With r2SCAN on HSE06 geometries, we obtain for an Os_Sn center in rutile tin dioxide (charge +3, spin 1/2, about D2h symmetry, nucleus: Sn with 6 O at 2.05 to 2.12 Å, 5.87 Å from the atom with the most spin, mean of 4 alike) (remark: the isotropic part lacks core polarization) an isotropic ¹¹⁹Sn hyperfine coupling a of -23.5 MHz and an axial ¹¹⁹Sn hyperfine coupling b (A∥ = a + 2b) of -1.27 MHz.